First-principles data

cubic LiLuNiPb in F-43m, no. 216, +1.5% equibiaxial strain in (001), other strain components zero by MS-B86bl → theoretical minimum direct energy gap 0.815 eV
Ti2RuNiSb2 in I-42d by hybrid DFT (HSE06) → theoretical minimum direct energy gap 0.998 eV
tetragonal ordered Sn0.5Ge0.5S2 in P-42c, no. 112, in the unit cell of SnGeSe4 by hybrid DFT (HSE06) → theoretical minimum direct energy gap 2.277 eV
trigonal PbZn5Se4Te2 in P3m1, no. 156, in the unit cell of PbCd5Se4Te2 by B3LYP (remark: doubtful: a control may not isolate what it is meant to, or may not be quite as described) → theoretical minimum direct energy gap 0.644 eV
SnO2 in Fd-3m, +4.5% shear strain between [110] and [001] by GW (G0W0 from PBE) → theoretical minimum direct energy gap 3.443 eV [observed: unstrained SnO2 (rutile, P42/mnm): band gap = 3.7 eV (0 K)]
tetragonal Cs2TeAt6 in I4/m, no. 87, in the unit cell of Rb2TeAt6 by hybrid DFT (HSE06) → theoretical minimum direct energy gap 1.748 eV
C20H28Br2O4 in P21/c by HSE06+D3 → theoretical minimum direct energy gap 5.030 eV
fcc Xe in Fm-3m, no. 225 by HSE06+D3 → theoretical minimum direct energy gap 7.383 eV, hole conductivity effective mass (directional harmonic mean) 1.978 mₑ [observed: band gap = 9.3 eV (fcc)]